Computed values

At the RPBE ΔSCF on r2SCAN+rVV10 geometries level, a surface Ni atom (bonded to H and 9 Ni, and to N of the adsorbate; 0.2 Å above the adsorbate-free surface's top heavy atom) beside the adsorbed product of the step NH3 → NH2* + H* (NH3 dissociates at a bond to H) on bare (111)-oriented nickel surface (adsorbed at a surface density of 1.20 × 10¹⁴ per cm²) (remark: its calibration, in a metal, may not carry over; the product may have lower forms; about the mean of a spin-split line) shows a Ni 2p3/2 core-level binding energy relative to EF (calibrated against one experimental peak) of 852.22 eV.